Simulation summary

When the gas-phase reaction e + AuBr → Au⁺ + Br + 2e is calculated with r2SCAN-D4//ωB97X-D3(BJ) (remark: not checked against measurements), the thermochemical onset at 0 K is 12.34 eV.

When an O atom (in C6H18N3O3Zr; bonded to 2 O) of the adsorbed product of the step O-Zr(NMe2)3* + O3 → O-Zr(NMe2)2(NMeCH2-OOOH)* (earlier: Zr(NMe2)4 binds at O-H and loses NMe2 as HNMe2) on hydroxylated m-ZrO2(-111) slab with 4.5 bridge-bonded OH per nm² of surface (at a coverage of 0.75/nm²) is calculated with HSE06 ΔSCF on r2SCAN+rVV10 geometries (remark: its lab check passed, but had no case like this; the product may have lower forms; less sure, as electrons probably drifted into a level that the hole pulls down), the O 1s core-electron binding energy (CEBE) from the adsorbate-free substrate's vacuum level on a scale anchored to one measured line is 540.11 eV and the O 1s relative binding energy (substrate line set to zero) is 5.47 eV.

When interstitial O in Al6Re (Cmcm) is calculated with RPBE (remark: not checked against measurements), the defect formation energy relative to the lowest-energy O site at the Al-rich limit where a native defect becomes spontaneous is 0.00 eV, the defect formation energy relative to the lowest-energy O site at the Re-rich limit where a native defect becomes spontaneous is 0.00 eV and the formation energy above that of the most favorable O site, for chemical potentials at the middle of their allowed range is 0.00 eV.

We ran unimolecular rate theory on ωB97M-V//PBE0-D3(BJ) on gaseous CH3N(CH3)CH2CH2NCH2 (10 Pa in N2 diluent (100 Pa)) (remark: this method missed its lab check on main-group rates; faster routes may be missing) and found that its log10 of the upper limit to the total single-step unimolecular decomposition rate in s⁻¹ at 100 °C is -19.1, its log10 of the upper limit to the total single-step unimolecular decomposition rate in s⁻¹ at 200 °C is -11.2, its log10 of the upper limit to the total single-step unimolecular decomposition rate in s⁻¹ at 300 °C is -5.7, its log10 of the upper limit to the total single-step unimolecular decomposition rate in s⁻¹ at 400 °C is -1.9 and its T at which k_uni,max = 0.01 s⁻¹ (upper bound, all one-step unimolecular decomposition channels) is 395 °C.

When wurtzite AlN doped with 16.7% Gd on the cation sites ((0001) film, +2% biaxial strain, one Al40Gd8N48 SQS) is calculated with DFT-PBEsol (remark: not checked against measurements), the √(C_33^D/ρ) is 8.01 km s⁻¹.

We ran DFT-r2SCAN on an In atom (bonded to 5 O; 3.66 Å from the defect) at an O vacancy (charge 0; the missing O was bonded to 2 In, 1 Ga and 1 Zn; nearest metals Zn at 1.7 Å, Ga at 1.7 Å, In at 2.6 Å, In at 3.0 Å and In at 3.7 Å) in amorphous In-Ga-Zn oxide (In:Ga:Zn = 3:2:1) (remark: not checked against measurements; a learned potential made the glass; with the core hole its sign may differ) and found that its initial-state In 1s core-level binding energy shift relative to the In average in the defect-free film is 0.07 eV and its initial-state ΔBE(In 1s) vs. the same atom without the defect is -0.03 eV.

We ran RPBE on rescaled r2SCAN geometries on the O interstitial in Ru2Al3 (I4/mmm) (energetically most favorable site, gaseous O2 as the O reservoir) (remark: not checked against measurements) and found that its E_sol (no ZPE) is -0.76 eV and its solution energy with zero-point vibrational energy (ZPVE) evaluated at the r2SCAN level is -0.72 eV.

When the reaction O-WF5* + BEt3 → O-WEtF4* + BEt2F (ligand swap with a co-reactant; following O-H* + WF6 → O-WF5* + HF; the grafted W is bonded to one O of the surface) on α-cristobalite SiO2(101) with 4.9 single silanols per nm² (1.63 nm² cell) is calculated with rev-vdW-DF2//r2SCAN+rVV10 (remark: not checked against measurements), the ΔE_ads before reaction (negative if bound) is -0.49 eV, the reaction energy from separated reactants to separated products is 0.16 eV, the reaction energy at the most stable site found, from separated reactants to separated products is 0.01 eV, the reaction energy from separated reactants to adsorbed products, before desorption is -0.15 eV and the desorption energy of the volatile product is 0.32 eV.

We ran HISS on an O vacancy near the interface of HfO2/SiO2 on the Si(001) substrate (2.1 Å into the amorphous SiO2 from interface 2, the first interface of SiO2 with HfO2, at a site bonded to 2 Si, Fermi level at the VBM of Si, against O2 molecules) (remark: one site in one model; includes a wider rearrangement of the stack; not checked against measurements) and found that its formation energy for a defect charge of +2 is 5.42 eV.

We ran PBE0-D3(BJ) on r2SCAN+rVV10 geometries on the reaction Si-CH3 + HF → Si-F + CH4 of one molecule with one Si-CH3 bond in organosilicate glass (SiCOH) with one methyl group to three Si (modelled as Si30C10O55H30) (at one 1.84 Å bond picked for a low transition state, with the attacked Si bonded to 3 O and 1 C, and the leaving C to 3 H and 1 Si at angles of 110°, 111° and 112° to the bond) (remark: not checked against measurements; the glass is a bond-switching model) and found that its initial-state energy (molecule next to the bond) referenced to the free gas and the bare glass is -0.35 eV.

When Ir cluster with 2 atoms on Cu(100) (lowest-energy geometry found, no chemical reaction with the support) is calculated with r2SCAN+rVV10 (remark: this method missed its lab check), the E_b/n relative to isolated adatoms (positive = attractive) is 0.55 eV, the dissociation energy for loss of one atom as an isolated adatom is 1.10 eV, the energy per metal atom referenced to the bulk phase of the metal is 2.00 eV and the E_b/n relative to isolated gas-phase atoms (positive = bound) is 5.57 eV.

When the cleavage of the In–N bond by H3PO4 in water for the InCl2(H2O)-NH2 cluster model of InN (plus 3 explicit H2O, etchant conc. 1 M, route beginning with attachment of the incoming group to the metal) is calculated with PBE0-D3(BJ)/SMD//B3LYP-D4 (remark: this method missed its lab check; includes the metal's uptake of water; the metal may hold too few waters), the free energy of the pre-reaction complex with respect to the isolated reactants at 25 °C is -28.7 kJ/mol, the Gibbs free energy of the first transition state (In-O bond formation) relative to the separated reactants at 25 °C is -6.0 kJ/mol, the ΔG of the intermediate vs. separated reactants (bond intact, new ligand other than H2O on the metal, 25 °C) is -45.2 kJ/mol, the G(TS2) − G(separated reactants) for the In–N bond-breaking step at 25 °C is 17.7 kJ/mol and the ΔG_PC relative to isolated reactants (T = 25 °C) is -39.3 kJ/mol.

We ran transition-state theory on rev-vdW-DF2//r2SCAN+rVV10 on the reaction Ru(EtCp)(dmpd) → Ru(EtCp)* + dmpd* (Ru(EtCp)(dmpd) = (2,4-dimethylpentadienyl)(ethylcyclopentadienyl)ruthenium) at a full inhibitor layer of trimethoxy(propyl)silane (bound by Si(nPr)(OMe)3 → SiC5H13O2* + CH3O*; 1.7 per nm²) on bare (100) face of TiN (1.78 nm² supercell, gas pressure 10 Pa) (remark: not checked against measurements; a structure isn't fully relaxed; from a constrained structure, not a true saddle; its electronic state is in doubt; with estimated vibrations) and found that its log10 of the first-order rate constant for reaction of the adsorbed species, in s⁻¹, at 250 °C is -37.8.

When an O atom (neighbours Zn at 1.95 Å (which has 4 O), Zn at 2.01 Å (4 O), In at 2.04 Å (4 O), Zn at 2.34 Å (5 O); 3.06 Å from the defect) at an O vacancy (charge 0; the missing O was bonded to 3 In and 1 Zn; nearest metals Zn at 1.7 Å, In at 2.1 Å, In at 2.1 Å, In at 2.6 Å and In at 3.5 Å) in amorphous In-Ga-Zn oxide (In:Ga:Zn = 2:1:1) is calculated with LAK ΔSCF on r2SCAN geometries (remark: not checked against measurements; a learned potential made the glass), the O 1s chemical shift in binding energy, referenced to the average of all O sites in the defect-free film is -0.06 eV.

When an In atom (bonded to 6 O; 2.66 Å from the defect) at an O vacancy holding two H (charge +2; as one H on metal and a hydroxyl; the missing O was bonded to 3 In; nearest metals In at 1.8 Å, In at 2.3 Å, In at 2.3 Å, In at 3.2 Å and In at 3.6 Å) in amorphous indium gallium zinc oxide with an atomic ratio of In:Ga:Zn = 10:1:1 is calculated with DFT-r2SCAN (remark: not checked against measurements; a learned potential made the glass; without the cell's charged background, about 0.2 eV higher per unit of positive charge; with the core hole its sign may differ), the initial-state In 1s core-level binding energy shift relative to the In average in the defect-free film is 0.07 eV and the initial-state ΔBE(In 1s) vs. the same atom without the defect is 0.14 eV.

When a 5-layer stack of MoS2 in AbA BcB CaC AbA CaC stacking (stacking listed bottom to top, anions in uppercase) is calculated with r2SCAN+rVV10, the in-plane lattice constant held at the single-layer value is 3.171 Å, the dipole potential step (upper vacuum relative to lower vacuum) is -112.8 mV and the 2D sheet polarization normal to the plane (positive toward the top) is -0.999 pC/m.